Computed values

Task: estimate the DFT (PBEsol) result for TaMoFe4 (P-3m1, No. 164) (+2.4% isotropic strain within the (0001) plane) (remark: doubtful).
Answer: magnetic moment 0.51 μ_B/atom

Task: estimate the HSE06 hybrid DFT result for FeNiPt2 (P-1).
Answer: magnetic moment 1.34 μ_B/atom

Task: estimate the DFT (PBEsol) result for CoCu4In (F-43m) (+1.6% biaxial strain in the (001) plane).
Answer: magnetic moment 0.19 μ_B/atom

Q: What does DFT (PBEsol) give for YMnFeGe2 (I-4m2) (-0.75% biaxial strain in the (001) plane)?
A: The magnetic moment is 0.62 μ_B/atom.

Task: estimate the DFT-LDA result for NiCoPd3Al (P-6m2, No. 187).
Answer: magnetic moment 0.39 μ_B/atom

Task: estimate the r2SCAN-L result for L12 VPd3 (+0.5% isotropic strain within the (001) plane).
Answer: magnetic moment 0.35 μ_B/atom

Task: estimate the rVV10+U result for LaMnSbO6 (P312) (+2% biaxial strain in the (0001) plane).
Answer: magnetic moment 0.33 μ_B/atom

Task: estimate the HISS result for Cu2MnTiS4 (Fmm2) (on the lattice of Cu2MnZrS4).
Answer: magnetic moment 0.00 μ_B/atom